{"compound": "Mo(110), with half a layer of O in threefold hollows (2×1)", "system": "O atom (bonded to C and Al, and to 2 Mo of the surface) of intact adsorbed AlMe2(OiPr), coverage 0.89 per nm²", "method": "RPBE ΔSCF on r²SCAN+rVV10 geometries", "remark": "not checked against measurements; at best metastable, as a reacted form is lower", "core-level O 1s binding-energy shift (relative to O bonded to C and Al in gaseous AlMe2(OiPr), after adding the adsorbate-free surface's work function) [eV]": -0.11}
{"compound": "4H-polytype SiC, (0001) surface with bilayer steps, remaining dangling bonds terminated by H", "system": "reaction H(g) + CH3* → CH2* + H2(g) (abstraction by a radical) at a surface C atom at a step's edge, C-H at a neighbouring site, 2.62 nm² periodic surface cell", "method": "ωB97M-V//r²SCAN+rVV10 with a CCSD(T) cluster correction", "remark": "not checked against measurements", "adsorption energy before reaction (negative if bound) [eV]": 0.04, "energy change on going from the separated reactants to the separated products [eV]": -0.38, "energy of reaction from isolated reactants to adsorbed products, before any product desorbs [eV]": -0.41, "energy of desorption of the gaseous product [eV]": 0.04}
{"compound": "gaseous WI", "system": "name: tungsten monoiodide", "method": "B2GP-PLYP-D3(BJ)//ωB97X-D3(BJ)", "remark": "not checked against measurements; includes a large, rough spin-orbit shift", "vertical ionisation energy (VIE) [eV]": 7.56, "adiabatic ionisation potential (AIP) [eV]": 7.50}
{"compound": "Mo((CH3)3CN)(N(CH3)2) adsorbed on Si-terminated Mo5Si3(110)", "method": "optB88-vdW//rev-vdW-DF2", "remark": "the same calculation in rev-vdW-DF2 missed its lab check; a ligand is bound by another atom than usual", "ΔE_form (ref. Mo(s), CH₄(g), NH₃(g), H₂(g)) [eV]": 3.12}
{"compound": "the aqueous cleavage of the Si-Si bond of Si(SiH3)2(OH)-SiH3 (a cluster model of silicon) by HF", "system": "2 further explicit waters, etchant at 1 mol/L, an alternative to the lowest path found, associative path", "method": "ωB97M-V/SMD//B3LYP-D4", "remark": "this method missed its lab check", "overall free-energy barrier ΔG‡ (25 °C, largest climb from the reactants or any earlier minimum) [kJ mol⁻¹]": 110.8}
{"compound": "reaction Ru(acac)2(CO)2(g) + 6 NH3(g) → Ru(s) + 6 HCN(g) + 6 CO(g) + 13 H2(g)", "system": "acac: acetylacetonate", "method": "ωB97M-V with measured sublimation enthalpies", "remark": "this method missed its lab check", "reaction enthalpy at 298 K [eV]": 16.28}
{"compound": "bilayer HfS₂ (antiparallel, AbC AcB stacking)", "system": "in-plane lattice strained +2% along both axes, site letters run upward, cations lowercase and anions uppercase", "method": "optB86b-vdW", "remark": "not checked against measurements", "vacuum-aligned VBM (upper-side vacuum) [eV]": -6.580, "E_CBM − E_vac (top side) [eV]": -5.229}
{"compound": "amorphous gallium zinc oxide with an atomic Ga:Zn ratio of 2:1", "system": "O atom (bonded to 2 Ga and 2 Zn; 2.98 Å from the defect) at an O vacancy holding one H (charge -1; as H on metal; the missing O was bonded to 3 Ga; nearest metals Ga at 1.8 Å, Ga at 2.4 Å, Ga at 2.5 Å, Ga at 2.6 Å and Zn at 3.0 Å)", "method": "LAK on r²SCAN geometries", "remark": "such values missed their lab check; a learned potential made the glass; metals trap two of the electrons, and in HSE06 such forms are almost never as stable as charge +1", "¹⁷O quadrupolar coupling constant C_Q [MHz]": -3.14}
{"compound": "an isolated pair of neutral K and Ni atoms", "system": "lowest electronic state found, head-on collision, by centre-of-mass energy", "method": "scalar-relativistic ωB97M-V", "remark": "not checked against measurements", "distance of closest approach r0 at E = 1 eV [Å]": 1.863, "distance of closest approach r0 at E = 3 eV [Å]": 1.628, "distance of closest approach r0 at E = 10 eV [Å]": 1.386, "distance of closest approach r0 at E = 30 eV [Å]": 1.164, "distance of closest approach r0 at E = 100 eV [Å]": 0.906, "distance of closest approach r0 at E = 300 eV [Å]": 0.697}
{"compound": "Al(iPr-amd)I adsorbed on Al/Ni-terminated NiAl(110)", "system": "iPr-amd: N,N'-diisopropylacetamidinate", "method": "rev-vdW-DF2", "remark": "this method missed its lab check; a bond is so stretched that an adsorbate may be little more than its pieces; some starts fell apart, so it may be short-lived", "energy of formation from Al(s), CH₄(g), NH₃(g), HI(g) and H₂(g) [eV]": 2.74}
{"compound": "monolayer MoS2, with one top S in 16 missing", "system": "etch step HF(g) → F (on 1 Mo) + H (on 2 Mo) (HF splitting its H-F bond, starting over Mo and S), in-plane cell area of 1.40 nm²", "method": "transition-state theory on RPBE//r²SCAN+rVV10", "remark": "not checked against measurements", "log10 of the elementary-step rate per free surface site in s⁻¹ from the gas at p = 1 Torr and T = 25 °C": -10.7, "log10 of the elementary-step rate per free surface site in s⁻¹ from the gas at p = 1 Torr and T = 250 °C": -5.0, "log10 of the elementary-step rate per free surface site in s⁻¹ from the gas at p = 1 Torr and T = 600 °C": -1.8}
{"compound": "amorphous oxide with a metal composition of In:Ga:Zn = 5:1:6", "system": "Zn atom (bonded to 5 O; 3.42 Å from the defect) at an O vacancy (charge 0; the missing O was bonded to 2 In and 2 Zn; nearest metals Zn at 2.1 Å, In at 2.3 Å, Zn at 2.3 Å, In at 2.5 Å and Zn at 2.9 Å)", "method": "LAK on r²SCAN geometries", "remark": "such values missed their lab check; a learned potential made the glass; it may ionize in a larger cell", "⁶⁷Zn C_Q [MHz]": -18.4}
{"compound": "bare W(110)", "system": "Ga atom (in C4H10Ga; bonded to 2 C, and to 4 W of the surface) of reacted GaEt3 (split into C4H10Ga (on W) and C2H5 (on W)), coverage 0.88 per nm²", "method": "PBEsol ΔSCF on r²SCAN+rVV10 geometries", "remark": "not checked against measurements; other products may be lower", "core-level Ga 2p3/2 binding-energy shift (relative to Ga bonded to 3 C in gaseous GaEt3, after adding the adsorbate-free surface's work function) [eV]": -1.68}
{"compound": "Pbcn ZrO₂ (110) slab in vacuum (2 cation layers)", "system": "indices defined for lattice constants 5.0, 5.6, 5.2 Å, nothing adsorbed, not allowed to lower its symmetry", "method": "r²SCAN+rVV10", "remark": "not checked against measurements; the Pbcn crystal isn't quite a minimum; keeps its phase only while its symmetry is held", "surface excess stress parallel to the cell edge of length 5.18 Å (positive values indicate tension) [N/m]": -3.45, "tension-positive surface stress at right angles to the cell's 5.18 Å side [N/m]": -0.08, "absolute shear surface stress along the 5.18 Å lattice vector [N/m]": 0.01}
{"compound": "gas-phase ion-pair formation e⁻ + AlMe2(NH2) → AlMe(NH2)⁺ + CH3⁻ + e⁻", "method": "B2GP-PLYP-D3(BJ)//ωB97X-D3(BJ)", "remark": "not checked against measurements", "reaction threshold energy from thermochemistry at 0 K [eV]": 9.91}
{"compound": "pristine Cu(111)", "system": "ordered monolayer of the carboxylic acid C12H22O2 (R-COOH → RCOO* + ½ H2, R = undec-10-enyl), packing density 5.21 molecules/nm², 2 per supercell", "method": "rev-vdW-DF2", "remark": "this kind of calculation missed its lab check; such changes were mostly too negative", "change in work function after coating (Δφ) [eV]": -0.67}
{"compound": "SnHI₂⁺ + H + 2e⁻ channel in electron ionization of gaseous SnH₂I₂", "method": "PBE0-D3(BJ)//ωB97X-D3(BJ)", "remark": "not checked against measurements", "reaction threshold energy from thermochemistry at 0 K [eV]": 10.36}
{"compound": "one He atom on free-standing graphene with a divacancy whose 4 rim atoms are replaced by N", "method": "r²SCAN+rVV10", "remark": "r2SCAN+rVV10 missed its lab check on the few such cases measured", "potential energy at the permeation saddle point relative to infinite gas–sheet separation [eV]": 1.68, "adsorption energy at the physisorption minimum (negative for binding) [eV]": -0.019, "permeation barrier height E(TS) − E(physisorbed) [eV]": 1.70}
{"compound": "CH₂ on Co/Si-terminated CoSi(100) with 9.4 preadsorbed SiCl per nm²", "system": "A = 1.17 nm²", "method": "r²SCAN+rVV10//rev-vdW-DF2", "remark": "the same calculation in rev-vdW-DF2 missed its lab check on clean surfaces; the layer rearranges into a higher form than its reference, and a lower one may exist; the slab's lower magnetic state isn't used", "ΔEf [CH₄(g)/H₂(g) reference] [eV]": 1.73, "change in adsorption energy relative to the clean surface (positive = weaker binding) [eV]": 0.85}
{"compound": "amorphous Al2O3 with 7.2 OH per nm²", "system": "reaction AlMe3 → AlMe2* + Me* (AlMe3 = trimethylaluminium) at a full inhibitor layer of acetic acid (bound by AcOH + OH* → C2H3O2* + H2O; 5.4 per nm²), less one molecule per cell,, 1.11 nm² cell", "method": "ωB97M-V//r²SCAN+rVV10", "remark": "not checked against measurements; from a constrained structure, not a true saddle; one patch of a glass that a learned potential made; the reference layer relaxed to a lower form; the slab has a lower form", "apparent activation energy relative to the separated reactants [eV]": 0.90, "ETS − EIS, with the adsorbed state as initial state (IS) [eV]": 2.43, "ΔE‡ shift of the TS level by the inhibitor (inhibited − uninhibited, best site on each) [eV]": 2.18}
{"compound": "Ce:HfO₂ in the non-polar Pbcn phase, 6.25% Ce on cation sites", "system": "in-plane lattice fixed to the polar phase's (111) plane at +2% biaxial strain, most stable orientation of this phase, one Hf₃₀Ce₂O₆₄ special quasirandom structure", "method": "HSE06 on r²SCAN+rVV10 geometries", "remark": "not checked against measurements", "calculated Eg (counting any defect levels) [eV]": 4.05}
{"compound": "gas-phase dissociative ionization e⁻ + SiH2(NsBu2) → SiH(NsBu2)⁺ + H + 2 e⁻", "method": "ωB97M-V//ωB97X-D3(BJ)", "remark": "not checked against measurements", "reaction threshold energy from thermochemistry at 0 K [eV]": 9.65}
{"compound": "amorphous InGaZnO4 (cooled at 3 K/ps)", "system": "O atom (bonded to 1 In and 2 Ga at 1.89 to 2.09 Å), defect-free, quenched sample 8", "method": "r²SCAN with semicore states", "remark": "such values missed their lab check; a learned potential made the glass", "¹⁷O quadrupolar coupling constant C_Q [MHz]": 3.82}
{"compound": "tetragonal P42/nmc phase of HfO₂ with 1.56% of the O sublattice left vacant without charge compensation", "system": "epitaxially matched to polar-phase (001) at -2% in-plane biaxial strain, oriented to minimize its own energy, Hf₃₂O₆₃ cell", "method": "r²SCAN+rVV10", "remark": "this method missed its lab check; functionals disagree widely", "mean static k value at fixed strain": 71.7, "static relative permittivity perpendicular to the film (constant strain, fourfold axis normal to the film)": 16.7, "lowest principal low-frequency permittivity at constant strain, electronic plus ionic": 16.7, "middle eigenvalue of the static dielectric tensor at fixed strain": 81.6, "highest principal component of the static clamped-strain permittivity": 116.7}
{"compound": "SiCl₂ on Ni(111)", "method": "optB88-vdW//rev-vdW-DF2", "remark": "the same calculation in rev-vdW-DF2 missed its lab check on binding energies", "adsorption free energy in the harmonic approximation at 200 °C and 10 Pa [eV]": -1.53, "adsorption free energy in the harmonic approximation at 300 °C and 10 Pa [eV]": -1.29, "adsorption free energy in the harmonic approximation at 400 °C and 10 Pa [eV]": -1.04}
{"compound": "magnesium-doped tetragonal ZrO₂ (space group P42/nmc) with Mg on 3.12% of its cation sites and compensating vacancies on 1.56% of its O sites", "system": "in-plane lattice fixed to the polar phase's (111) plane at -1% biaxial strain, most stable orientation of this phase, one Zr₃₁MgO₆₃ special quasirandom structure", "method": "HSE06 on r²SCAN+rVV10 geometries", "remark": "the same calculation in r2SCAN+rVV10 missed its lab check", "energy relative to the polar orthorhombic Pca2_1 film [meV per formula unit]": 17.6}
{"compound": "Si(111), with one H on each top Si atom", "system": "etch step (*Si)3SiH + Br2(g) → (*Si)3SiBr + HBr(g) (Br2 replacing H), 1.15 nm² cell", "method": "r²SCAN+rVV10", "remark": "not checked against measurements", "adsorption energy before reaction (negative if bound) [eV]": -0.32, "energy of the separated products relative to the separated reactants, at the most favourable site found [eV]": -2.01}
{"compound": "gas-phase reaction WCp2H2 + H2O → WCp2H(OH) + H2", "method": "PBE0-D3(BJ)", "remark": "not checked against measurements", "298 K reaction enthalpy [kJ mol⁻¹]": 39.1, "ΔS(298 K, 1 bar) for the reaction [J/(mol K)]": -30}
{"compound": "o-hafnium dioxide", "space_group": "Pca2₁", "system": "oxygen monovacancy adjacent to hydrogen in an interstitial position (V_O–Hᵢ), defect charge +1, O site with CN = 3, C1 point symmetry", "method": "HSE06 at r²SCAN's lattice", "remark": "the H fills the vacancy", "shortest H–Hf bond length at the defect [Å]": 2.105}
{"compound": "A15 Mo3Ge", "space_group": "Pm-3n", "system": "r2SCAN structure", "method": "DFT-PBEsol", "Fermi velocity averaged over the Fermi surface [×10⁵ m/s]": 6.12}
{"compound": "interstitial H near the interface of nitrided SiO2 on 4H-SiC(11-20)", "system": "3.8 Å into the amorphous SiO2 from interface 2, bonded to 1 N at charge +1, bonded to 1 Si at charge -1", "method": "DFT-HSE06", "remark": "one site in one model", "total spin magnetisation in charge state 0 [Bohr magnetons]": 1, "IAO charge of the H atom, charge state 0 [e]": 0.02, "Hirshfeld spin population of the most spin-polarized atom, H, charge state 0 [Bohr magnetons]": 0.77}
{"compound": "nitrogen substituting for oxygen in amorphous indium gallium oxide with In:Ga = 1:5", "system": "O site, first coordination shell in the undefected structure: 2 Ga (1.85, 1.86 Å) + 1 In (2.18 Å)", "method": "DD-PBE0", "remark": "a learned potential made the glass; not checked against measurements, and a related check on crystals missed; one site in one model", "O-vacancy filling reaction energy vs. ½N₂ (q_empty = 0, q_filled = -1, EF at CBM, favorable below zero) [eV]": -0.22, "O-vacancy filling reaction energy vs. ½N₂ (q_empty = +2, q_filled = -1, EF at CBM, favorable below zero) [eV]": -2.99}